[PBEsol+D3(BJ)] tetragonal InMg₂CaO (P4/mmm): DOS near EF (about ±0.4 eV) = 0.316 states/eV per atom
[DFT-r2SCAN] tetragonal MnOF₂ (P4/mmm): DOS near EF (about ±0.4 eV) = 0.336 states/eV per atom, spin polarization near EF = 100 %, largest atomic spin magnetic moment = 3.133 μ_B
[WC] tetragonal YMg₂Si₂ (I4/mmm): DOS near EF (about ±0.4 eV) = 0.419 states/eV per atom
[DFT-r2SCAN] monoclinic NiCo₂Fe₂Ir (P2), superlattice with a 1 + 1 repeat: DOS near EF (about ±0.4 eV) = 0.838 states/eV per atom, spin polarization near EF = -43.97 %, largest atomic spin magnetic moment = 2.910 μ_B
[MVS] orthorhombic GaAlIn₂Ti₂Hf₂ (Pmm2), superlattice with a 1 + 1 repeat: DOS near EF (about ±0.4 eV) = 0.670 states/eV per atom
[LAK] hexagonal scandium antimonide (P6₃/mmc): DOS near EF (about ±0.4 eV) = 0.195 states/eV per atom
[DFT (LDA)] orthorhombic CoTaZr (Fmmm): DOS near EF (about ±0.4 eV) = 1.056 states/eV per atom
[r2SCAN-L] HfTiGe (P4/mbm), 1 + 1 superlattice (remark: doubtful: the average over energy may be far from the value at the Fermi level itself, and can even change the other way): DOS near EF (about ±0.4 eV) = 0.534 states/eV per atom
[DFT-HSE06] trigonal GaInSc₄S₂ (P-3m1), superlattice with a 2 + 2 repeat: DOS near EF (about ±0.4 eV) = 0.409 states/eV per atom
[DFT-PBEsol] monoclinic Ga₂PtPdLa₂N₂ (P2₁/m), superlattice with a 2 + 2 repeat: DOS near EF (about ±0.4 eV) = 0.339 states/eV per atom
[rev-vdW-DF2] tetragonal Ga₈La₂MgCa (P-4m2), superlattice with a 1 + 1 repeat: DOS near EF (about ±0.4 eV) = 0.572 states/eV per atom
[SCAN] trigonal WMoVSi₃C₆ (P3m1), superlattice with a 1 + 1 repeat: DOS near EF (about ±0.4 eV) = 0.405 states/eV per atom